Computed values

Q: What does detailed balance with unit sticking on rev-vdW-DF2 give for the CH2CHCHO adsorbate on Rh(111) (remark: this method missed its lab check on binding energies)?
A: The log10 of the desorption rate constant in s⁻¹ at 200 °C is -3.4, the log10 of the desorption rate constant in s⁻¹ at 300 °C is 0.5 and the log10 of the desorption rate constant in s⁻¹ at 400 °C is 3.1.